Calculated properties

[PET-OMAD-S (machine-learned potential)] Cu2CdSiSSe3 (Cm): lowest optical-branch frequency at the BZ center (negative for an imaginary mode) = 41.11 cm^-1
[DFT-r2SCAN] Pd2Au7 (P-31m): computed bandgap energy = 0.0 eV
[DFT-HSE06] ZnGaAlSe3Te (P1), As_Te, 1/5 substitution: ΔE_sub = 1.2 eV
[DFT-HSE06] MgCd4SeTe4 (Cm): computed lowest direct band-gap energy E_dir = 1.704 eV
[r²SCAN+rVV10] ferroelectric LiNbO3 (R3c), Sn_Li, 1/8 substitution: computed widest band gap in the vicinity of the Fermi level = 2.048 eV, computed energy of the lowest unoccupied state relative to the highest occupied state = 0.000 eV [expt.: undoped LiNbO3 (trigonal, R3c): band gap 4.0 eV]
[HSE06+D3(BJ)] Bi3SbSeTe5 (Cm), neutral V_Bi (site 1 of 3), 30-atom host supercell: computed energy of the lowest unoccupied state relative to the highest occupied state = 0.000 eV
[r²SCAN+D3(BJ)-ATM] perovskite YTiO3 (Pnma), Pt_Ti, 1/8 substitution: M_tot per cell = 6 Bohr magnetons, maximum site-projected spin moment = 0.671 Bohr magnetons
[SCAN] CdSnS2 (P4/mmm): electronic DOS in a window of about ±0.4 eV centered on the Fermi energy = 0.138 states/eV per atom